Calculated properties

The etch step (*O)SiF3 + HCOOH(g) → *OH + SiF3(OCHO)(g) (HCOOH breaking the last Si-O back bond; once the site has reacted with 2 HF) on amorphous SiO2 with 4.1 OH per nm² (at the Si that starts bonded to F at 1.56, F at 1.57, F at 1.57 and O at 1.60 Å, whose 1.60 Å bond breaks, 1.45 nm² cell) was studied in r2SCAN+rVV10 (remark: one patch of a glass that a learned potential made; one site of one small amorphous model; the saddle covers only a later part of the step; the surface is metastable, as it has a lower form; charges from the smooth valence density), where its Bader charge of the reacting Si atom at the transition state equals 3.27 e and its Bader charge of the reacting H atom at the transition state equals 0.70 e.

The reaction F* + HfCl4 → Cl* + HfFCl3 on a-Si₃N₄ (F: 4.3 nm⁻², NH: 4.3 nm⁻²) (slab cell with a surface area of 1.16 nm²) was studied in r2SCAN+rVV10 (remark: one patch of a glass that a learned potential made; the slab has a lower form), where its Bader charge of the reacting Si atom at the transition state equals 3.14 e, its Bader charge of the reacting F atom at the transition state equals -0.85 e, its Bader charge of the reacting Hf atom at the transition state equals 2.50 e and its Bader charge of the reacting Cl atom at the transition state equals -0.67 e.

The reaction CH3Cl(g) → CH3* + Cl* (dissociative adsorption; CH3 goes to the Si atom and Cl to the C atom) at an atom of a step's edge and the lower terrace's nearest (bare Si and bare C) on bilayer-stepped 4H-SiC(0001̄), otherwise H-saturated (lateral cell area of 2.62 nm²) was studied in r2SCAN+rVV10, where its Bader charge of the reacting Si atom at the transition state equals 2.82 e and its Bader charge of the reacting Cl atom at the transition state equals -0.45 e.